Crystal; Case; expt.; Functional; Hole mass (harmonic mean over directions) [m_e]
zinc-blende GaP; -2% biaxial strain in the (110) plane; unstrained GaP (cubic, F-43m): hole mass 0.6 m_e; revPBE; 0.232